First-principles data

Crystal, Case, Functional, Remark, Result
the gas-phase reaction PH2Me → PH2 + Me, -, r2SCAN-D4//PBE0-D3(BJ), -, BDE_298 274.9 kJ mol⁻¹
gas-phase reaction AlMeCl2(PMe3) → AlMeCl2 + PMe3, -, ωB97M(2)//PBE0-D3(BJ), this method missed its lab check, BDE_298 122.3 kJ mol⁻¹
gas-phase reaction TeCl(OtBu) → TeCl + OtBu, -, r2SCAN-D4//PBE0-D3(BJ), not checked against measurements; spin-orbit coupling is treated only roughly, BDE_298 212.6 kJ mol⁻¹
the gas-phase reaction SbMe2(NEtMe) → SbMe2 + NEtMe, -, ωB97M(2)//PBE0-D3(BJ), not checked against measurements, BDE_298 228.3 kJ mol⁻¹
the gas-phase reaction ZrCp(NEtMe)3 → ZrCp(NEtMe)2 + NEtMe, -, ωB97M(2)//PBE0-D3(BJ), not checked against measurements, BDE_298 348.5 kJ mol⁻¹
gas-phase reaction SbCl3(OMe2) → SbCl3 + Me2O, -, PBE0-D3(BJ), not checked against measurements; a ligand is only loosely held, BDE_298 34.1 kJ mol⁻¹; ΔS_rxn at 298 K and 1 bar 138 J/(mol K)
the gas-phase reaction InMe2(OH) → InMe2 + OH, -, ωB97M-V//PBE0-D3(BJ), not checked against measurements, BDE_298 391.2 kJ mol⁻¹; Gibbs free energy of reaction at 298 K and 1 bar 346 kJ mol⁻¹; Gibbs free energy of reaction at 500 K and 1 bar 315 kJ mol⁻¹; Gibbs free energy of reaction at 700 K and 1 bar 285 kJ mol⁻¹
gas-phase reaction Ru(C6H6)(cod) → Ru(C6H6) + cod, "cod: 1,5-cyclooctadiene", ωB97M-V//PBE0-D3(BJ), "not checked against measurements; unsure, as CCSD(T) disagrees", BDE_298 341.1 kJ mol⁻¹; Gibbs free energy of reaction at 298 K and 1 bar 277 kJ mol⁻¹; Gibbs free energy of reaction at 500 K and 1 bar 232 kJ mol⁻¹; Gibbs free energy of reaction at 700 K and 1 bar 189 kJ mol⁻¹